With HSE06-D3(BJ)//r²SCAN+rVV10 with a ωB97M-V cluster correction, we obtain for the reaction O-GaMe2* + MeNH2 → O-GaMe(NHMe)* + CH4 (co-reactant's ligand exchange; following O-H* + GaMe3 → O-GaMe2* + CH4; the grafted Ga is bonded to one O and one OH of the surface) on α-cristobalite SiO<sub>2</sub>(101) surface with 4.9 single silanol groups/nm² (periodic cell with a 1.63 nm² cross section) (remark: not checked against measurements; includes a rearrangement of the surface) an initial-state adsorption energy ΔE<sub>ads</sub> (negative if energetically favourable) of -1.18 eV.